DFT results

Mo2TiN3 (space group #10), on the lattice of Zr2TiN3
functional: DFT (PBE)
density of states within about 0.4 eV of the Fermi level: 0.765 states/eV per atom

MoSeO4 (space group P2/m)
functional: DFT (PBE)
density of states within about 0.4 eV of the Fermi level: 0.367 states/eV per atom
largest spin moment on one atom: 0.783 μB

Li2Mn2CoO8 (space group #12), +2% biaxial strain in the (001) plane, other dimensions held
functional: DFT (PBEsol)
remark: doubtful
density of states within about 0.4 eV of the Fermi level: 0.378 states/eV per atom
spin polarisation near the Fermi level: 71.71 %
largest spin moment on one atom: 2.279 μB
energy relative to the unstrained cell: 6.883 meV/atom
mean in-plane stress, positive in tension: 5.585 GPa

Ti8CN7 (space group #65), +3% biaxial strain in the (001) plane
functional: r2SCAN meta-GGA
density of states within about 0.4 eV of the Fermi level: 0.414 states/eV per atom
energy relative to the unstrained cell: 32.05 meV/atom
mean in-plane stress, positive in tension: 16.81 GPa

Pd8In2Se (space group #123)
functional: optB88-vdW
density of states within about 0.4 eV of the Fermi level: 0.345 states/eV per atom

ThCoGa4 (space group #63), -4.5% uniaxial strain along [001], other dimensions held
functional: DFT (PBEsol)
density of states within about 0.4 eV of the Fermi level: 0.406 states/eV per atom
energy relative to the unstrained cell: 20.65 meV/atom
uniaxial stress, positive in tension: -9.120 GPa

Ru2IrCo (space group P3m1), +2% biaxial strain in the (0001) plane, other dimensions held
functional: DFT (PBE)
density of states within about 0.4 eV of the Fermi level: 1.082 states/eV per atom
spin polarisation near the Fermi level: -9.57 %
largest spin moment on one atom: 1.853 μB
energy relative to the unstrained cell: 21.87 meV/atom
mean in-plane stress, positive in tension: 12.33 GPa

Li13Ge5 (space group #164), on the lattice of Li13Sn5
functional: DFT (PBEsol)
density of states within about 0.4 eV of the Fermi level: 0.189 states/eV per atom